Computed values

single CuInP2S6-type layer of CuInP2S6, under -2% biaxial strain, relaxed from a polar initial structure, polarization up | GGA-PBEsol (remark: the same calculation in r2SCAN+rVV10 missed its lab check) | height of the mobile cation above the layer's middle: 1.378 Å